Simulation summary

[DFT (r2SCAN)] monoclinic La3Ga4Si4 (C2/m): average La Bader charge = 1.43 e, average Ga Bader charge = -0.36 e, average Si Bader charge = -0.71 e
[DFT (r2SCAN)] tetragonal LaSc4Pd5 (P4/mmm): average La Bader charge = 1.21 e, average Sc Bader charge = 1.60 e, average Pd Bader charge = -1.52 e
[DFT (r2SCAN)] hexagonal BaH2: average Ba Bader charge = 1.41 e, average H Bader charge = -0.71 e
[DFT (r2SCAN)] orthorhombic CrFe14Ir (Cmmm): average Cr Bader charge = 0.57 e, average Fe Bader charge = 0.05 e, average Ir Bader charge = -1.31 e
[DFT (r2SCAN)] monoclinic HgCrO4 (P2_1/c): average Hg Bader charge = 1.27 e, average Cr Bader charge = 2.20 e, average O Bader charge = -0.87 e
[DFT (r2SCAN)] orthorhombic Na3POSe3 (Cmc2_1): average Na Bader charge = 0.87 e, average P Bader charge = 1.53 e, average O Bader charge = -1.57 e, average Se Bader charge = -0.85 e
[DFT (r2SCAN)] orthorhombic YZr5Zn6 (Immm): average Y Bader charge = 1.42 e, average Zr Bader charge = 1.09 e, average Zn Bader charge = -1.14 e
[DFT (r2SCAN)] orthorhombic Sc3Au2Zn2 (Cmmm): average Sc Bader charge = 1.55 e, average Au Bader charge = -1.63 e, average Zn Bader charge = -0.70 e
[DFT (r2SCAN)] monoclinic Mg3GaSn2 (C2/c): average Mg Bader charge = 1.47 e, average Ga Bader charge = -1.22 e, average Sn Bader charge = -1.59 e
[DFT (r2SCAN)] monoclinic Au3SiP7 (P2_1/m): average Au Bader charge = -0.20 e, average Si Bader charge = 1.26 e, average P Bader charge = -0.09 e
[r2SCAN+U] tetragonal CaScCr2O8 (I-4m2): average Ca Bader charge = 1.63 e, average Sc Bader charge = 2.18 e, average Cr Bader charge = 2.16 e, average O Bader charge = -1.02 e
[r2SCAN+rVV10] monoclinic Ca3Y4Te8 (C2/m): average Ca Bader charge = 1.43 e, average Y Bader charge = 1.77 e, average Te Bader charge = -1.42 e
[DFT (r2SCAN)] orthorhombic ordered TiGa0.5Al2.5 (Pbam): average Ti Bader charge = 0.91 e, average Ga Bader charge = -1.21 e, average Al Bader charge = -0.12 e
[DFT (r2SCAN)] rhombohedral Li2AgScF6 (R3): average Li Bader charge = 0.92 e, average Ag Bader charge = 0.79 e, average Sc Bader charge = 2.23 e, average F Bader charge = -0.81 e
[r2SCAN+U] henmilite (Ca2Cu[B(OH)4]2(OH)4): average Ca Bader charge = 1.66 e, average Cu Bader charge = 1.17 e, average H Bader charge = 0.60 e, average B Bader charge = 2.43 e, average O Bader charge = -1.38 e
[r2SCAN+rVV10] orthorhombic Tl5SbS4Cl2 (Amm2): average Tl Bader charge = 0.66 e, average Sb Bader charge = 1.64 e, average S Bader charge = -0.87 e, average Cl Bader charge = -0.72 e
[DFT (r2SCAN)] elpasolite K2NaScF6: average K Bader charge = 0.91 e, average Na Bader charge = 0.90 e, average Sc Bader charge = 2.22 e, average F Bader charge = -0.82 e
[r2SCAN+U] orthorhombic Ce3PuO7 (Cmcm): average Ce Bader charge = 2.26 e, average Pu Bader charge = 2.39 e, average O Bader charge = -1.31 e
[DFT (r2SCAN)] tetragonal Ti4Mn5Al (P4/mmm): average Ti Bader charge = 1.10 e, average Mn Bader charge = -0.99 e, average Al Bader charge = 0.53 e
[DFT (r2SCAN)] Cs2EuP4O12 (I-4): average Cs Bader charge = 0.90 e, average Eu Bader charge = 1.73 e, average P Bader charge = 3.85 e, average O Bader charge = -1.58 e
[DFT (r2SCAN)] orthorhombic CoNi2 (Immm): average Co Bader charge = 0.18 e, average Ni Bader charge = -0.09 e
[r2SCAN+rVV10] monoclinic La6SbAs3P2 (C2/m): average La Bader charge = 1.67 e, average Sb Bader charge = -1.54 e, average As Bader charge = -1.67 e, average P Bader charge = -1.74 e
[r2SCAN+rVV10] rhombohedral Y8Ge3PTe4 (R-3m): average Y Bader charge = 1.74 e, average Ge Bader charge = -2.12 e, average P Bader charge = -1.98 e, average Te Bader charge = -1.41 e
[r2SCAN+rVV10] elpasolite Cs2NaLuCl6 (Fm-3m): average Cs Bader charge = 0.88 e, average Na Bader charge = 0.88 e, average Lu Bader charge = 2.13 e, average Cl Bader charge = -0.80 e